Computed values

TASK predicts that Al2SSe2 (Immm) has an electron effective mass of 0.92 m_e.

SCAN predicts that dicalcium germanate (Ama2) has an electron effective mass of 0.43 m_e.

r2SCAN gives Cs2TlCl3 (Immm) an electron effective mass of 0.72 m_e.

r2SCAN predicts that argyrodite Li6PO5Cl has an electron effective mass of 0.59 m_e.

r2SCAN gives SnHgLi2S2Te2 (C2) (remark: doubtful) an electron effective mass of 0.28 m_e.

TASK predicts that Mg3BeS2Se2 (R3m) (-0.75% equibiaxial strain in (10-10)) (remark: doubtful) has an electron effective mass of 0.42 m_e.

GLLB-SC predicts that a sheet of InSiTe3 (-3% biaxial strain in its plane) has an electron effective mass of 0.36 m_e.

v2-sregTM gives ScAg3As2O8 (C2/m) (+2.4% biaxial strain in the (100) plane, other dimensions held) an electron effective mass of 0.38 m_e.

HSE06+D3 gives C5FeO5 (C2/c) (at a pressure of 1 GPa) (remark: doubtful: two programs disagree under rVV10) an electron effective mass of 3.16 m_e.

r2SCAN gives K4InBrCl4 (Cm) (+1.2% biaxial strain in the (001) plane) (remark: doubtful) an electron effective mass of 0.67 m_e.

rVV10 gives C6H10Cl4N4Ni (P-1) (remark: doubtful) an electron effective mass of 2.43 m_e.

LAK gives Pb5ZnSeTe5 (P3m1) an electron effective mass of 0.19 m_e.

r2SCAN predicts that scandium gallium aluminum phosphide (Sc3Ga2Al3P8) (Cmm2) (+1.6% equibiaxial strain in (001)) has an electron effective mass of 0.37 m_e.

HSE06 gives an atomically thin sheet of NbSe2Cl2 (uniaxial strain of +1% in the sheet plane, transverse to the shortest primitive vector) an electron effective mass of 1.38 m_e.

LDA predicts that carbon dioxide (P4_2/mnm) (at a pressure of 3 GPa) has an electron effective mass of 1.26 m_e.

r2SCAN+D3(BJ) gives C10H10Cl6IN2P (C2/m) an electron effective mass of 1.18 m_e.

r2SCAN gives barium tantalum oxide (Ba4Ta2O9) (P6_3/m) (at a pressure of 12 GPa) (remark: doubtful) an electron effective mass of 1.12 m_e.

vdW-DF-C09 gives orthorhombic tin(II) selenide (Pnma) (+0.75% [001] uniaxial strain) an electron effective mass of 0.21 m_e.

PBEsol gives magnesium zinc sulfide (MgZn5S6) (C222) an electron effective mass of 0.18 m_e.

TM gives Sb4TeSe3Cl4 (P3m1) (on the lattice of Sb4TeSe3Br4) an electron effective mass of 0.28 m_e.

r2SCAN gives gallium orthoniobate (C2/m) an electron effective mass of 1.77 m_e.

LDA predicts that gold indium sulfide (AuInS2) (P4_2/m) (remark: doubtful: it relaxed to a cell whose proportions differ from the given one's by over 8%) has an electron effective mass of 0.73 m_e.

PBEsol gives M-niobia (-1% [110] uniaxial strain) an electron effective mass of 0.49 m_e. Experimentally, unstrained Nb2O5 (phase not stated) has an electron mass of 3 m_e (density-of-states).

r2SCAN predicts that anatase titania has an electron effective mass of 0.63 m_e. In the lab, TiO2 (I41/amd) shows an electron mass of 1 m_e (anatase, smallest effective mass, slightly oxygen-deficient).

LDA+SOC gives sodium niobium sulfide (NaNbS2) (P-6m2) (-2% equibiaxial strain in (0001)) an electron effective mass of 0.47 m_e.

PBEsol+D3(BJ) predicts that SnS2 (Fd-3m) (at 3 GPa) has an electron effective mass of 0.32 m_e.

r2SCAN gives AlGa2As2P (Imm2) (remark: doubtful) an electron effective mass of 0.36 m_e.

HISS predicts that C10H8N2S2 (P21/c) (at 3 GPa) has an electron effective mass of 1.02 m_e.

PBEsol predicts that BT2 (Pnma) (+1.5% equibiaxial strain in (100)) has an electron effective mass of 1.92 m_e.

GLLB-SC predicts that ZnCd5SSe5 (P3m1) (-3% biaxial strain parallel to (0001), zero out-of-plane strain) has an electron effective mass of 0.12 m_e.

rev-vdW-DF2 gives CsAu (Pm-3m) (at 2 GPa) an electron effective mass of 0.23 m_e.

HSE03 predicts that cesium gold hydride (Cs2AuH5) (I4mm) (-3% equibiaxial strain in (001)) has an electron effective mass of 0.70 m_e.